clean, 2×1-reconstructed (001) face of silicon, band of the rock of SiH2 bonded to C and Si (mixed with the motion of the slab's own bonds; one mode per cell) at the reacting site after the step SiH3CH3(g) → SiH2CH3* + H* (at the two atoms of one dimer (bare Si and bare Si)), 2.4 nm² per periodic cell by GGA-PBEsol (remark: not checked against measurements; the product may have lower forms) => out-of-plane IR intensity per cell 0.3 km/mol